Computed values

According to DFT (r2SCAN), AuCaSi3Y (Fmmm, #69) has a wavelength of the reflectance dip of 400 nm and a reflectance at the local minimum of the reflection spectrum of 44 %.
At the DFT (r2SCAN) level, CrNi7 (P4/mmm, #123) shows a wavelength of the reflectance dip of 740 nm and a reflectance at the local minimum of the reflection spectrum of 67 %.